First-principles data

- Ge2HfSiO6 (P4/mmm): MACE-MPA-0 (machine-learned potential) energy of formation -2.0 eV per atom
- MgCu2 (I4/mmm), -3% uniaxial strain along [100]: WC theoretical band gap 0.0 eV [measured: unstrained MgCu2 (Fd-3m): band gap = 0 eV (metallic, no gap)]
- Hf2SrCaO6 (P4/mmm): MACE-MPA-0 (machine-learned potential) volume 14 Å³ per atom
- BaCs (C2/m), uniaxial strain ∥ [010]: -1%: DFT (PBEsol) longest distance from Cs to its first shell of neighbours 5.127 Å, mean transverse strain 0.320 %
- CaFe2ZrO6 (R3): CHGNet 0.3.0 (machine-learned potential) (remark: doubtful: it relaxed to a cell whose proportions differ from the given one's by over 8%; without LO-TO splitting) top optical phonon 642 cm⁻¹
- rutile-type cobalt fluoride: DFT (PBE) theoretical smallest direct gap 0.593 eV
- AgLi2HF2 (P-3m1): SevenNet-l3i5 (machine-learned potential) lowest optical phonon at the zone centre (negative if imaginary) 40.51 cm⁻¹
- W4Se7S (Cm), -3% biaxial strain parallel to (001): GFN1-xTB (tight binding) hole mass (harmonic mean over directions) 0.638 m_e, energy relative to the unstrained cell 16.56 meV/atom, mean in-plane stress, positive in tension -5.316 GPa
- GST124 (GeSb2Te4) (R-3m), -1% biaxial strain parallel to (0001): MACE-MPA-0 (machine-learned potential) volume 30 Å³ per atom
- MoW2Ge3Si3 (I4mm), -1% biaxial strain parallel to (001): PET-MAD-S 1.6 (machine-learned potential) volume 14 Å³ per atom
- Al2Zr5C3 (R-3m): DFT (r2SCAN) energy of formation -0.9 eV per atom
- NiRuSi2 (P21): DFT (PBE) (remark: doubtful: it includes the strain energy of another functional's geometry) energy of formation -0.6 eV per atom